r²SCAN gives Na1 O2 S1 [P2/c, monoclinic] a non-SOC r2SCAN band gap of 2.70 eV.

r2SCAN+rVV10 gives ordered Hg0.5Cd0.5Te [Pmn21, orthorhombic] an electron effective mass m* of 0.04 m_0.

r²SCAN gives As6 Hf1 Sc5 [C2/m, monoclinic] a plasma frequency ω_p of 3.54 eV, a root mean square (RMS) electron velocity on the Fermi surface of 7.27 ×10⁵ m/s, a ρλ of 28.8 ×10⁻¹⁶ Ω m², a minimum plasma energy ħω_p of 3.47 eV, a largest principal value of ω_p of 3.66 eV and a ρλ along the most favorable axis of 27.1 ×10⁻¹⁶ Ω m².

r²SCAN predicts that O6 Pa1 Pb2 Sc1 [C2/m, monoclinic] has a convex hull distance ΔE_hull of 66 meV/atom, a cohesive energy of 6.08 eV atom⁻¹, a ρ of 8.76 g cm⁻³ and a formation energy per atom including spin-orbit coupling of -2.721 eV atom⁻¹.

r2SCAN+U predicts that Np1 O4 Pu1 [R-3m, rhombohedral] has an average Np Bader charge of 2.57 e, an average Pu Bader charge of 2.51 e and an average O Bader charge of -1.27 e.

r2SCAN+U predicts that Mg1 O10 Ti5 [P21/m, monoclinic] has a largest magnetic moment from the spin density integrated over an atomic sphere of 0.63 Bohr magnetons.

r²SCAN gives Cu1 Hf1 Si2 [P4/nmm, tetragonal] a hafnium 5d density of states at the Fermi energy per eV per hafnium atom of 0.65, a copper 3d density of states at the Fermi energy per eV per copper atom of 0.13 and a silicon 3p density of states at the Fermi energy per eV per silicon atom of 0.24.

r²SCAN gives Mg1 Nb1 O6 Ta1 [P21212, orthorhombic] a bulk modulus B_0 of 153 GPa.